DFT results

monoclinic HfO₂ (P2₁/c), Ni in an interstitial position, total magnetic moment 0 μB for q = 0 and 1 μB for q = -1
functional: DD-r2SCAN
remark: a lower electronic state was found; one charge is never the lowest (negative U); the host also self-traps holes; such values missed their lab check
free-to-bound emission linewidth at 0 K (hole capture in charge state -1): 0.56 eV

α-quartz SiO2 (P3221), Sn on Si's site next to interstitial K, charge +1, atom: K with 8 O at 2.43 to 2.97 Å and 4 Si at 2.96 to 3.10 Å, part of the defect
functional: r2SCAN
ground-state q_Bader(K): 0.83 e

gaseous NiPr2, name: diisopropylaminyl radical
functional: r2SCAN-D4//ωB97X-D3(BJ)
remark: not checked against measurements
first adiabatic ionization energy (cation relaxes to a rearranged structure): 4.74 eV

Si(110) with an overlayer of SiO₂, O atom (bonded to 1 Si at 1.60 Å and 1 P at 1.61 Å with an angle of 146°; bonded to the added P; 2.9 Å into the amorphous SiO2 from the interface) at a Si dangling bond (backed by three O) with P in place of the Si (charge 0; 4.3 Å into the amorphous SiO2 from the interface) in a stack
functional: PBEsol ΔSCF on HSE06 geometries
remark: atoms' shifts narrowly missed their lab check; one small model of the interface
O 1s binding energy shift relative to the average inside the defect-free amorphous SiO₂: -0.08 eV
O 1s ΔBE (initial-state part, ref. mean BE inside a-SiO₂ without the defect): 0.27 eV
O 1s binding energy shift arising from final-state effects, relative to the average line inside the amorphous SiO₂ in the absence of the defect: -0.35 eV

reaction Ni(iPr-amd)2(g) + 1/2 [Al(N(CH3)2)3]2(g) → NiAl(s) + 2 CH3CH(CH3)NC(CH3)NC(CH3)CH3(g) + 3/2 HN(CH3)2(g) + 3/2 CH3NCH2(g) + H2(g), iPr-amd: N,N'-diisopropylacetamidinate
functional: rev-vdW-DF2
remark: this method missed its lab check, putting depositions too far uphill
ΔE_elec of reaction: 2.95 eV
ΔG_rxn (200 °C, each gas at 1 bar): -1.29 eV
ΔG_rxn (300 °C, each gas at 1 bar): -2.07 eV
ΔG_rxn (400 °C, each gas at 1 bar): -2.84 eV

prereaction complex for the ligand exchange Nb(CH₃O)₅(g) + AlCl₃(g) → Nb(CH₃O)₄Cl(g) + Al(CH₃O)Cl₂(g), singlet spin state
functional: ωB97X-D3(BJ)
r_Al–O (bond formed during the reaction): 1.82 Å
Al-O Mayer bond order (bond formed by the reaction): 0.66

vapor-phase SiF₂ insertion into a bond of Nb(CH₃)₃Cl₂ producing Nb(SiF₂CH₃)(CH₃)₂Cl₂
functional: ωB97X-D3(BJ)
S(products) − S(reactants) at 298 K and 1 bar: -180.9 J/(mol K)
reaction zero-point energy change ΔE_ZPE: 13.1 kJ mol⁻¹

the reaction Si3H8* → SiH3SiH2* + SiH3* on Si-terminated Mo3Si(110) precovered with 14.8 F per nm², 1.35 nm² cell
functional: rev-vdW-DF2
remark: this method missed its lab check on clean surfaces' barriers; the layer has a lower arrangement that the search missed; the surface itself rearranges; counts from the reactant's rearranged layer; the top may be too high, as its layer is in a higher form than the reactant's; may include a further rebuilding of the surface; the barrier may be too low, as DFT didn't follow the whole path; an earlier saddle may be higher; it binds differently on the clean surface
TS energy shift, covered minus clean surface, gas-referenced: 4.34 eV

AlN, Ti–Ga complex (Ti_Al–Ga_Al), charge +1, atom: N with 2 Al at 1.91 Å, 1 Ti at 1.92 Å and 1 Ga at 1.99 Å, 1.9 Å from the defect
functional: HSE06 ΔSCF on r2SCAN geometries
remark: such values missed their lab check
N 1s core-electron binding energy shift (ΔCEBE) relative to the pristine lattice: 0.88 eV

OH/NH-terminated β-Si₃N₄(0001) (6.0 OH nm⁻², 6.0 NH nm⁻²), band of the bend of NH bonded to two Si (mixed with the antisymmetric Si-N stretch of NH bonded to two Si; one mode per cell) at the reacting site after the step O-H* + SiMe3(NMe2) → O-SiMe3* + HNMe2, in-plane cell area of 1.5 nm²
functional: PBEsol
remark: not checked against measurements; the product may have lower forms; rough, from few k-points
sum of the two in-plane components of the infrared intensity per cell: 270 km/mol

α-Al₂O₃, substitutional Os impurity at the Al site, charge +3, spin 1, about C1 symmetry, nucleus: Os with 6 O at 1.83 to 1.96 Å, part of the defect and with the most spin
functional: PBEsol on HSE06 geometries
net unpaired spin inside the atomic Voronoi polyhedron: 1.165 electrons

a-InZnO (In:Zn = 2:1), In atom (with a share of the trapped electrons; neighbours O at 2.12, 2.14, 2.21, 2.21 and 2.38 Å; nearest metal In at 2.81 Å; 4.39 Å from the defect) at interstitial H (charge -1; as a hydroxyl; nearest metals In at 2.4 Å, In at 2.5 Å, In at 2.6 Å, Zn at 2.6 Å and In at 2.9 Å)
functional: r2SCAN ΔSCF
remark: not checked against measurements; a learned potential made the glass; the structure isn't a minimum in HSE06; it may ionize in a larger cell; metals trap two of the electrons, and in HSE06 such forms are almost never as stable as charge +1; includes a lasting rearrangement of the glass; without the cell's charged background, about 0.2 eV higher per unit of positive charge
In 3d chemical shift in binding energy, referenced to the average of all In sites in the defect-free film: -0.57 eV